FrYSe2 (space group R-3m), -1.6% uniaxial strain along [11-20] / r2SCAN+SOC / computed band gap Eg 2.03 eV
zinc-blende AlAs / DD-RSH-CAM / computed band gap Eg 2.15 eV [measured: band gap = 2.15 eV (300 K)]
AlAgSr2 (space group Fm-3m), with the lattice vectors of Sr2AgZn / revTPSS / computed band gap Eg 0.00 eV
YAlPAs (space group R3m) / sX-LDA / computed band gap Eg 1.48 eV